DFT results

CuMgCoO3 (space group P21/m, #11) was studied in r²SCAN+U, where its calculated energy gap equals 1.15 eV.